Computed values

niobium gallium carbide in R3m, No. 160, neutral vacant niobium site (site 1 of 2), 28-atom simulation cell by DFT (r2SCAN) → DOS near EF (about ±0.4 eV) 0.341 states/eV per atom
Cs3GaP2 in P21/c, Si substituting for Ga (site 1 of 2), 1 in 8 by SevenNet-l3i5 (machine-learned potential) → substitution energy -0.1 eV
CaPdNiP₂(100) surface in I4̄m2, No. 119, 8.0 Å thin film by hybrid DFT (HSE06) → theoretical VBM–CBM gap 0.0 eV
Nb2Cr3Co in R-3m, Ni substituting for Co, 1 in 4 by SevenNet-0 (machine-learned potential) → substitution energy 0.0 eV
hexagonal GST-147, platinum on the antimony site (site 1 of 2), 1 out of 16 by DFT (r2SCAN) (remark: doubtful: it includes the strain energy of another functional's geometry) → substitution energy 0.4 eV
Mo2OsTe4 in P-1 by DFT (PBEsol) → formation energy per atom -0.2 eV per atom
HfTa2Nb2 in R-3m, (10-10) surface, 10.9 Å film by DFT (PBEsol) → surface energy per unit area 2.6 J m-2
PdCoNiAuIn₆ in Pm, No. 6 by PET-OMat-S (machine-learned potential) → average volume per atom 20 Å³ per atom
Ba₄In₂O in P2₁/m, No. 11, neutral interstitial nitrogen atom, 28-atom simulation cell by hybrid DFT (HSE06) → DOS near EF (about ±0.4 eV) 0.534 states/eV per atom
HfTa₄Ir₅(110) surface in P4/mmm, No. 123, 4.1 Å thin film by DFT (PBEsol) → DOS near EF (about ±0.2 eV) 0.957 states/eV per atom
Zr8NO3 in C2/m, neutral C interstitial, 36-atom cell, from the pure elements by DFT (r2SCAN) → defect formation energy -1.3 eV
Li2CrO2F in P-3m1 by PBEsol+DMFT (remark: not the ground state) → largest persistent d-electron local moment in the paramagnet 2.887 μ_B, maximum instantaneous local moment of a d shell 3.033 μ_B
Co₃Zn(112̄0) surface in P6̄m2, No. 187, 3.8 Å thin film by hybrid DFT (HSE06) (remark: doubtful: the cells may be in different spin or electronic states, so their differences needn't come from the stated change) → WF 3.9 eV
Ti₄Mo in P1̄, No. 2 by hybrid DFT (HSE06) → DOS near EF (about ±0.4 eV) 0.821 states/eV per atom
Ca₂CdSb₂(010) surface in Cmc2₁, No. 36, 8.6 Å thin film by DFT (PBEsol) → surface energy per unit area 0.6 J m-2
BeInAlSe₄ in I4̄, No. 82, tin on the indium site, 1 out of 8 by DFT (PBEsol) → theoretical largest energy gap near the Fermi level 0.997 eV, theoretical occupied-unoccupied gap 0.000 eV
Cu₂ZnAl₂ in P2/c, No. 13, gallium on the zinc site, 1 out of 6 by SOGGA → DOS near EF (about ±0.4 eV) 0.223 states/eV per atom
MgRh₂Al in P4/mmm, No. 123 by PET-OMAD-S (machine-learned potential) → arithmetic mean of the Voigt and Reuss shear moduli 85.44 GPa, E_VRH 215.5 GPa, elastic constant C11 272.2 GPa, elastic constant C12 101.2 GPa, elastic constant C13 96.14 GPa, elastic constant C33 226.4 GPa
ordered Ta₀.₂₅Nb₀.₇₅As₀.₂₅P₀.₇₅ in C2, No. 5, selenium on the phosphorus site (next to 4 Nb and 2 Ta), doped with 8.33% selenium by DFT (r2SCAN) → theoretical occupied-unoccupied gap 0.000 eV
GeSi5 in P63mc, neutral Ge vacancy, 48-atom cell, Ge-rich by DFT (LDA) (remark: doubtful: it includes the strain energy of another functional's geometry) → defect formation energy 3.5 eV
PbSnSe2 in R-3m by DFT (r2SCAN) → average volume per atom 28 Å³ per atom
PbFe2HfO6 in Amm2, H substituting for O (next to 1 Fe and 1 Hf), 5.56% H by hybrid DFT (HSE06) (remark: not the ground state) → a-axis lattice constant 6.874 angstrom, lattice parameter b 5.876 angstrom, cell parameter along the c axis 8.876 angstrom, doped-site bond distance d_avg, averaged over the 2 nearest neighbours 1.949 angstrom, atomic volume change ΔΩ/Ω0 -0.191 %
ordered Hg₀.₂₅Zn₀.₇₅S₀.₂₅Te₀.₇₅(112̄0) surface in P3m1, No. 156, 4.2 Å thin film by hybrid DFT (HSE06) → theoretical VBM–CBM gap 3.2 eV
La₂IrAu₃Ga₄ in P4̄m2, No. 115, neutral gold-on-gallium antisite (site 2 of 3), pure-element reservoirs, 30-atom supercell by r2SCAN+rVV10 → defect formation energy 0.7 eV